Calculated properties

When Sc on Ba's site in tetragonal BaTiO3 [P4mm] is calculated with r2SCAN (remark: the perfect host is probably unstable at 0 K), the Bader charge of the Sc atom (defect charge +1) is 2.08 e.